First-principles data

Calculations on CaMg₅Au₆ in P2/m, #10 with r2SCAN yield an average Bader charge of Ca of 1.38 e, an average Bader charge of Mg of 1.61 e and an average Bader charge of Au of -1.57 e.